Compound, Functional, Remark, Result
MgF2 (110) covered by NdHg (110), r2SCAN+rVV10, this method failed a lab check: work of separation, work of separation 0.82 J/m²
Ag2BaS2 (0001) covered by MoSe2 (0001), r2SCAN+rVV10, -, work of separation 0.50 J/m²; shortest distance across 2.86 Å; interface dipole -0.32 eV
NdB6 (111) covered by Ba2Nb5O9 (001), r2SCAN+rVV10, -, work of separation 1.01 J/m²; shortest distance across 2.37 Å; contact potential -0.96 eV
Y5Ge3 (0001) covered by LiGa (111), r2SCAN+rVV10, -, work of separation 1.73 J/m²; shortest distance across 2.68 Å; contact potential 0.52 eV
Na(110) on W2C(111) (ζ-Fe2N structure), r2SCAN+rVV10, -, work of separation 1.54 J/m²; work of adhesion (at most twice the metal's surface energy) 0.53 J/m²; contact angle 0 degrees; spacing 1.87 Å
Ag2BaSnSe4 (010) covered by Sb2Te3 (0001), r2SCAN+rVV10, -, work of separation 0.24 J/m²; shortest distance across 3.53 Å; interface dipole -0.15 eV
HfIr3 (110) covered by RuO2 (100), r2SCAN+rVV10, -, work of separation 3.08 J/m²; shortest distance across 2.01 Å; contact potential 1.66 eV
I-42d ZnSnAs2(110) on F-43m BAs(110), r2SCAN+rVV10, -, work of separation 1.34 J/m²; shortest distance across 2.05 Å; interface dipole -0.64 eV
RbSmSe2 (10-14) covered by AlF3 (0001), r2SCAN+rVV10, -, work of separation 0.79 J/m²; shortest distance across 2.32 Å; interface dipole 2.99 eV
Ir (111) in contact with fluorite-structured ThO2 (110), r2SCAN+rVV10, this method failed a lab check: a work of adhesion's change between two substrates, work of separation 1.18 J/m²; work of adhesion (at most twice the metal's surface energy) 1.18 J/m²; contact angle 127 degrees
I4/mmm MoSi2(001) on I4/mmm Ba2ZnN2(001), r2SCAN+rVV10, this method failed a lab check: work of separation, work of separation 0.89 J/m²
Cmcm Hf3AlN(010) on R-3 ZnPdF6(0001), r2SCAN+rVV10, this method failed a lab check: work of separation, work of separation 7.51 J/m²